Calculations on AlBIn2Sb4 (space group Amm2) with r2SCAN yield a theoretical band gap of 0.00 eV. With HISS, we obtain for Ce3YRh4P4 (space group C2) a theoretical band gap of 0.00 eV. With WC, we obtain for Cu2S4SnZn (space group C2) a theoretical band gap of 0.18 eV. With HSE06, we obtain for a (110) slab of PtTa (space group P4/mmm) (d_slab = 9.9 Å) a theoretical band gap of 0.00 eV. Experimentally, bulk PtTa (phase not stated) has a band gap of 0 eV (a metal, no gap).